At the r2SCAN+D3(BJ)-ATM level, Pt3S8 [R-3] shows an average volume per atom of 18.0 A^3/atom.
At the MACE-MPA-0 (machine-learned potential) level, BiGa2Co4Nb4Sb [I-4] shows an average volume per atom of 17.0 A^3/atom.
At the rVV10 level, BiCd4TeSBr [I-4m2] shows an average volume per atom of 27.3 A^3/atom.
According to HSE06 hybrid DFT, LiSb3O4Cl2 [Amm2] ((100) biaxial strain, ε∥ = +3%, ε⊥ = 0) has a frequency of the lowest Γ-point optical mode (negative values denote imaginary frequencies) of 35.85 cm-1.
According to DFT (PBEsol), Ra2NaO6Br [Fm-3m] (-1% biaxial strain parallel to (001)) has a computed VBM–CBM gap of 0.77 eV.
According to r2SCAN+D3(BJ), Mo3S3Se2Te [Cm] has a computed VBM–CBM gap of 0.93 eV.
According to DFT (PBEsol), AlScCs2Te4 [C2] (+2% biaxial strain parallel to (001)) has an average volume per atom of 42.3 A^3/atom.
According to rVV10, ordered AuSI0.75Br0.25 [P1] (remark: doubtful: it relaxed to a cell whose proportions differ from the given one's by over 8%) has an average volume per atom of 28.2 A^3/atom.
According to DFT (PBEsol), InNb2 [I4/mmm] (remark: doubtful) has an intraband plasma energy for polarisation parallel to the c axis of 2.353 eV.
At the PET-OMAD-S (machine-learned potential) level, GaPt2Zn4Si [P-6m2] shows an average volume per atom of 15.2 A^3/atom.
According to r2SCAN meta-GGA, ordered Zr0.5Ti0.5GeO4 [Immm] (P = 5 GPa) (remark: without LO-TO splitting) has a highest optical phonon frequency at Γ of 858 cm-1.
According to PET-OMat-S (machine-learned potential), CaPb2S3 [P-3m1] has a shear modulus (VRH average) of 30.38 GPa, a VRH-averaged elastic modulus E of 76.65 GPa, an elastic stiffness constant C11 of 88.82 GPa, an elastic stiffness constant C12 of 28.77 GPa, an elastic stiffness constant C13 of 40.34 GPa and an elastic stiffness constant C33 of 86.17 GPa.